Simulation summary

Fe$_3$Pt$_4$Al (space group #123) / r²SCAN / incompressibility: 214 GPa